Y₂Cu₂O₂SeS (P4mm) was studied in r2SCAN, where its field gradient Vzz (Cu) equals 1.39 ×10²¹ V/m², its field gradient's asymmetry (Cu) equals 0.46, its quadrupole coupling size (Cu) equals 7.38 MHz, its highest NQR line (Cu) equals 3.82 MHz, its field gradient Vzz (O) equals 1.10 ×10²¹ V/m² and its field gradient's asymmetry (O) equals 0.24.
Within r2SCAN, Gd (Cmme) is found to have a unscreened plasma energy of free electrons of 2.48 eV, a least unscreened plasma energy over polarisations of 1.72 eV, a lowest plasmon of 11.99 eV, a plasmonic quality −ε1/ε2 at 633 nm of 0.31, a sunlight absorbed by an opaque piece of 43 % and a daylight through a 10 nm film of 34 %.
Within r2SCAN+U+rVV10, (VO)₂(SeO₃)₂·5H₂O (C2/c) is found to have a calculated band gap of 2.2 eV.
Ni12SiAs3 (P4/mmm) was studied in r2SCAN, where its mean Bader charge (Ni) equals 0.01 e, its mean Bader charge (Si) equals 0.44 e and its mean Bader charge (As) equals -0.17 e.
ThAu2Ge2 (I4/mmm) was studied in r2SCAN, where its states at the Fermi level equals 0.31 per eV per atom.
Within r2SCAN shifted to the HSE06 gap, GaO (gallium monoxide) (P4₁2₁2) is found to have an onset of direct absorption at 1 per μm of 4.92 eV, a calculated onset above band gap of 0.06 eV, an onset of direct absorption at 10 per μm of 4.97 eV, a direct absorption at 589 nm of 0.00 per μm and an efficiency of an ideal solar cell 0.5 μm thick by direct absorption of 0.0 %.
platinum silver boride (PtAgB) (R3̄m) was studied in r2SCAN, where its reflectance (450 nm) equals 60 %, its reflectance (550 nm) equals 56 %, its reflectance (633 nm) equals 54 % and its reflectance (650 nm) equals 53 %.
barium chromium fluoride (Ba₂CrF₆) (Cmce) was studied in r2SCAN+U, where its energy above hull equals 34 meV/atom and its density equals 5.17 g/cm³.
Within r2SCAN, intermetallic TiRhPtGa (I4̄m2) is found to have a bulk modulus of 217 GPa.
BaPdF₆ (barium hexafluoropalladate) (R3̄m) was studied in HSE06, where its calculated band gap equals 4.3 eV.
ordered AgI₀.₅Br₀.₅ (I4̄2d) was studied in r2SCAN+rVV10, where its nearest neighbours (Ag–Br) equals 2.70 Å and its nearest neighbours (Ag–I) equals 2.81 Å.
magnesium titanium gallium nitride (MgTi₄GaN₂) (P6̄m2) was studied in r2SCAN, where its wavelength (dip in reflectance) equals 580 nm and its reflectance (dip in reflectance) equals 47 %.
intermetallic Pd₄PtAu (P4/mmm) was studied in r2SCAN, where its site moments (Pt) equals 0.46 μB.
Within r2SCAN+rVV10, AlSeBr7 (Pc) is found to have a shear modulus of 4.5 GPa, a Young's modulus of 12.0 GPa, a Poisson ratio of 0.33, a density of 3.67 g/cm³, a hydrostatic bulk modulus of 11.3 GPa and a universal anisotropy index of 1.7.
Within r2SCAN+rVV10, AgCuInGaSe₄ (I4̄) is found to have a shear modulus of 20.2 GPa, a Young's modulus of 54.7 GPa, a Poisson ratio of 0.36, a density of 5.73 g/cm³, a hydrostatic bulk modulus of 63.1 GPa and a universal anisotropy index of 0.94.
ordered AgIn₀.₅Ga₀.₅Te₂ (I4̄) was studied in r2SCAN+rVV10, where its quadrupole coupling size (Ga) equals 0.696 MHz, its highest NQR line (Ga) equals 0.348 MHz, its field gradient Vzz (Te) equals -26.9 ×10²¹ V/m² and its field gradient's asymmetry (Te) equals 0.77.
intermetallic ZrAuZn (Immm) was studied in r2SCAN, where its absorption of a small sphere in water (400 to 700 nm) equals 15 μm²/μm³ and its absorption of a small sphere in water (700 to 1350 nm) equals 3.9 μm²/μm³.
Within r2SCAN, K6SrO4 (P63mc) is found to have a nearest neighbours (Sr–O) of 2.35 Å and a nearest neighbours (K–O) of 2.60 Å.
yttrium palladium antimonide (YPd₅Sb) (P4/mmm) was studied in HSE06, where its calculated band gap equals 0.0 eV.
lanthanum gold silicide (La₂Au₃Si₃) (Pmmn) was studied in r2SCAN, where its colour CIELAB (L*) equals 75, its colour CIELAB (a*) equals 0.00, its colour CIELAB (b*) equals 4 and its colour CIELAB (C*) equals 4.
Tl₃(SeH)₄ (P1̄) was studied in r2SCAN+rVV10, where its plasma frequency equals 3.15 eV, its rms Fermi velocity equals 7.85 ×10⁵ m/s, its resistivity times mean free path equals 39.4 ×10⁻¹⁶ Ω m², its lowest plasma frequency equals 0.64 eV, its highest plasma frequency equals 5.25 eV and its resistivity times mean free path along best axis equals 14.2 ×10⁻¹⁶ Ω m².
Within r2SCAN + SOC, C₁₂H₁₄O₄S (P2₁) is found to have a r2SCAN gap with the coupling of 3.85 eV.
Within r2SCAN+rVV10, C₂₀H₃₀N₈O₈ (P1̄) is found to have an electron effective mass of 22.00 electron masses.
Pm₆NiSi₂S₁₄ (P3) was studied in r2SCAN, where its nearest neighbours (Si–S) equals 2.09 Å, its nearest neighbours (Ni–S) equals 2.52 Å and its nearest neighbours (Pm–S) equals 2.78 Å.
LaMgZnGa2 (I-4m2) was studied in r2SCAN, where its absorption of a small sphere in water (400 to 700 nm) equals 14 μm²/μm³ and its absorption of a small sphere in water (700 to 1350 nm) equals 5.1 μm²/μm³.
Ti5P2 (C2/c) was studied in r2SCAN, where its interband ε2 (0.5 eV) equals 67, its interband ε2 (0.75 eV) equals 49, its interband ε2 (1 eV) equals 41, its interband ε2 (1.25 eV) equals 32, its interband ε2 (1.5 eV) equals 30 and its interband ε2 (2 eV) equals 23.
Ta3AlC (Cmcm) was studied in r2SCAN, where its resistivity times mean free path along worst axis equals 39.9 ×10⁻¹⁶ Ω m².
intermetallic Ta₃Mo₂ (I4/mmm) was studied in r2SCAN, where its bulk modulus equals 230 GPa.
intermetallic Sc₂IrPtGa₄ (Amm2) was studied in r2SCAN, where its interband ε2 (3 eV) equals 13 and its interband ε2 (5 eV) equals 9.3.
uranium neptunium oxide (UNpO₅) (C2/c) was studied in r2SCAN+U, where its mean Bader basin volume (U) equals 16.0 Å³, its mean Bader basin volume (Np) equals 15.7 Å³ and its mean Bader basin volume (O) equals 16.2 Å³.
mercury iron chloride (HgFe₂Cl₆) (P2₁/c) was studied in r2SCAN+U+rVV10, where its net spin moment (with spin-orbit coupling) equals 1.00 μB per formula unit.
Cs3NaAg2As2 (Pm) was studied in r2SCAN + SOC, where its valence spin splitting equals 46 meV, its conduction spin splitting equals 0.00 meV and its conduction spin splitting coefficient α equals 0.15 eV Å.